Computed values

We ran DFT (PBE) on monoclinic Al6Sb4AsP (P2, no. 3) and found that its lattice parameter a is 6.029 Å, its lattice constant b is 6.032 Å and its c-axis lattice parameter is 9.512 Å.
When a nanosheet of rhombohedral BiSbTe3 (R3m, no. 160) (1-layer slab) is calculated with r2SCAN+rVV10 (remark: doubtful), the electron affinity is 4.25 eV.
We ran PET-MAD-S 1.6 (machine-learned potential) on BaSnGe2 (Cmcm) and found that its formation energy per atom is -0.39 eV per atom.
When tetragonal Al4CuTi (I4/mmm, no. 139) is calculated with DFT (PBEsol), the lattice parameter a is 6.325 Å and the c-axis lattice parameter is 5.481 Å.